an Al dangling bond (backed by three N) with Zn in place of the Al near the interface of Si3N4 on the polar faces of Al0.25Ga0.75N, 0.7 Å into the Al0.25Ga0.75N from interface 1, the metal face, (0001), of Al0.25Ga0.75N against Si3N4 by HSE06 hybrid DFT (remark: one site in one model; one charge is only metastable; this method missed its lab check) → (0/-1) charge transition level above the VBM of Al<sub>0.25</sub>Ga<sub>0.75</sub>N 4.19 eV, (-1/-2) charge transition level above the VBM of Al<sub>0.25</sub>Ga<sub>0.75</sub>N 4.62 eV
a-TiSi<sub>2</sub>O<sub>6</sub>, one triplet O2 molecule, lowest-energy interstitial site of one cell, centre 2.61 Å from the nearest pristine host atom, shortest contact with the host O···Ti 2.57 Å by PBE0-D3(BJ) on r2SCAN+rVV10 geometries (remark: not checked against measurements; a learned potential made the glass; the search can miss sites where the gas takes an electron or reacts) → solution energy E<sub>sol</sub> (gas-phase reference, negative = bound) -0.04 eV
hydroxylated bixbyite In<sub>2</sub>O<sub>3</sub>(111) surface with a bridging OH density of 3.4 nm⁻², reaction O-InCl2* + H2O → O-InCl(OH)* + HCl (co-reactant's ligand exchange; following O-H* + InCl3 → O-InCl2* + HCl; the grafted In is bonded to one O and one OH of the surface), 1.78 nm² surface cell by rev-vdW-DF2//r2SCAN+rVV10 (remark: r2SCAN+rVV10 missed its lab check on barriers; a higher saddle may lie on the way; the saddle may be that of another motion) → forward reaction barrier from the adsorbed state 1.52 eV, E<sub>TS</sub> relative to separated reactants 0.54 eV, E<sub>a</sub>,rev (from an intermediate) 0.13 eV, overall activation energy, largest rise from any state to a later one, with desorption included 1.79 eV
gas-phase dissociative ionization e⁻ + HfCp(NH2)2 → HfCp(NH2)⁺ + NH2 + 2 e⁻ by CCSD(T)//ωB97X-D3(BJ) (remark: not checked against measurements) → thermochemical reaction threshold ΔE(0 K) 10.40 eV
rhombohedral perovskite lanthanum aluminum oxide, bismuth atom occupying an aluminum lattice site by G0W0 from r2SCAN + r2SCAN relaxation energies (remark: spin-orbit coupling matters here, and is left out; r2SCAN misplaces the host's 4f levels; the host's gap may be too narrow; not converged with the cell's size; not checked against measurements) → (0/2+) level relative to the valence band maximum 2.91 eV
bixbyite yttrium(III) oxide, oxygen-vacancy-assisted migration of oxygen-site nitrogen, path: the lowest for long-range travel, charge -1 by r2SCAN meta-GGA (remark: a rival form or path lies close; not checked against measurements) → ΔV<sub>m</sub> (> 0 if the migration barrier rises under compression) 1.4 Å^3, dE_m/dε for in-plane biaxial strain, (001) plane (ε > 0 in tension, min. over orientations) -45 meV/%, biaxial strain sensitivity of the activation energy for migration, (001) plane, tension positive, signed maximum over orientations 35 meV/%, (∂E<sub>m</sub>/∂ε)_min over orientations, uniaxial stress along [110], tension positive -46 meV/%, highest change in migration barrier per unit tensile strain over all orientations, uniaxial stress along [110] 30 meV/%
H<sub>2</sub>F<sub>3</sub>⁻-mediated Si–O cleavage of Si(OH)<sub>3</sub>-OGe(OH)<sub>3</sub>, a cluster model of oxidized SiGe, in aqueous solution, 3 additional explicit water molecules, 1 M etchant, associative mechanism by ωB97M-V/C-PCM//B3LYP-D4 (remark: this method missed its lab check; the change with temperature is unreliable) → log10 of the per-bond transition state theory rate in s⁻¹ at 80 °C in 1 M etchant 4.5
(-111)-oriented monoclinic ZrO<sub>2</sub> after surface hydroxylation (4.5 × 10¹⁴ OH/cm² in bridging sites), surface O atom (bonded to Zr, and to Zr of the adsorbate; 0.3 Å above the adsorbate-free surface's top heavy atom) beside the adsorbed product of the step O-H* + (O)2Zr(C5H5)(NMe2)* → (O)3Zr(C5H5)* + HNMe2 (earlier: ZrCp(NMe2)3 binds at O-H and loses NMe2 as HNMe2, then the grafted group loses NMe2 as HNMe2 to another O-H), surface coverage 0.75 nm⁻² by r2SCAN+rVV10 (remark: the product may have lower forms) → r(O-Zr) 2.07 angstrom, O–Zr bond length to the adsorbate 1.90 angstrom
Si-Si bond cleavage in Si(OH)<sub>3</sub>-SiH<sub>2</sub>F (a cluster model of silicon) by HF in aqueous solution, 3 additional explicit water molecules, 1 M etchant, associative mechanism by DLPNO-CCSD(T)/CBS//B3LYP-D4 plus ωB97M-V/SMD solvation (remark: this method missed its lab check) → free energy of activation ΔG<sub>act</sub> (25 °C, max. rise from reactants or any prior minimum) 88.5 kJ mol⁻¹, log10 of the per-bond transition state theory rate in s⁻¹ at 25 °C in 1 M etchant -2.7
BaTiO<sub>3</sub> perovskite with 1 Mg on Ti sites and 1 oxygen vacancy per 8 f.u., lowest-energy config. found, stress = 0, SG Cm, pseudocubic a ≤ b ≤ c by DFT-LDA (remark: the same calculation in PBEsol on the r2SCAN+rVV10 structure missed its lab check) → optical dielectric constant along the a axis 5.91, high-frequency dielectric constant along b 5.91, optical dielectric constant along the c axis 5.69
InGaZnO<sub>4</sub> (amorphous, quench rate = 3 K/ps), Zn atom (bonded to 3 O; 2.45 Å from the defect) at interstitial H (charge -1; as a hydroxyl; nearest metals Zn at 2.5 Å, In at 2.5 Å, Zn at 2.5 Å, In at 2.6 Å and Zn at 2.6 Å) by r2SCAN meta-GGA (remark: such values missed their lab check; a learned potential made the glass; it may ionize in a larger cell; metals trap two of the electrons, and in HSE06 such forms are almost never as stable as charge +1; includes a lasting rearrangement of the glass) → ⁶⁷Zn NMR quadrupolar coupling parameter C_Q 20.5 MHz, asymmetry parameter η of the electric field gradient tensor 0.87
bare bixbyite Sc2O3(111), reaction Sc* + 3 Hhfac(g) → Sc vacancy holding 3 H + Sc(hfac)3(g) at a top Sc atom (originally bonded to 5 O), 1.67 nm² cell by RPBE//r2SCAN+rVV10 (remark: r2SCAN+rVV10 missed its lab check on which materials etch; the last uptake includes an O atom's return to its site) → overall ΔE per removed atom -1.45 eV
reaction Al(N(CH3)2)3* + Ni(tmeda)Cl2* → Al(N(CH3)2)3Cl* + Ni(tmeda)Cl* on Al-terminated NiAl(100), tmeda: tetramethylethylenediamine by optB88-vdW//rev-vdW-DF2 (remark: this method puts whole depositions too far uphill) → ΔE of reaction with adsorbates at infinite separation -0.11 eV
H<sub>3</sub>PO<sub>4</sub>-promoted hydrolytic cleavage of the SiF<sub>2</sub>-NH bond (Si–N) in cyclic SiF<sub>2</sub>NH(SiH<sub>2</sub>NH)<sub>2</sub> (a cluster model for silicon nitride) in water, 3 additional explicit water molecules, 1 M etchant, associative mechanism by ωB97M-V/SMD//B3LYP-D4 (remark: this method missed its lab check) → electronic energy of the reactant complex relative to the isolated reactants -32.9 kJ mol⁻¹, electronic energy of adduct IM1 with respect to the separated reactants -46.6 kJ mol⁻¹, ΔE<sub>elec</sub> of the H-transfer transition state TS2 vs. separated reactants -36.0 kJ mol⁻¹, E<sub>elec</sub> rel. to isolated reactants (2nd intermediate, adduct) -72.1 kJ mol⁻¹, E<sub>el</sub>(TS3, Si–O forming) − E<sub>el</sub>(separated reactants) -39.5 kJ mol⁻¹, electronic energy ΔE of the third reaction intermediate (adduct) measured from the separated reactants -81.4 kJ mol⁻¹
polar orthorhombic (Pca21) HfO2 with La on 6.25% of the cation sites and W on 3.12% of the cation sites, stress-free, one quasi-random Hf29La2WO64 cell by DFT-LDA (remark: not checked against measurements) → mean high-frequency relative permittivity 5.25
amorphous mixed oxide of indium, gallium and zinc in the atomic proportions 5:1:6, Zn atom (neighbours O at 1.97, 1.99 and 2.03 Å; H at 1.54 Å; nearest metal Zn at 2.97 Å; 1.54 Å from the defect) at an O vacancy with one H 2.6 Å away (charge -1; as H on metal; the missing O was bonded to 2 In and 2 Zn; the metals nearest to the vacant site are In at 1.6 Å, In at 1.9 Å, Zn at 2.6 Å, Zn at 2.7 Å and Zn at 2.9 Å) by r2SCAN ΔSCF (remark: not checked against measurements; a learned potential made the glass; it may ionize in a larger cell; metals trap two of the electrons, and in HSE06 such forms are almost never as stable as charge +1; without the cell's charged background, about 0.2 eV higher per unit of positive charge) → Zn 2p chemical shift in binding energy, referenced to the average of all Zn sites in the defect-free film 0.14 eV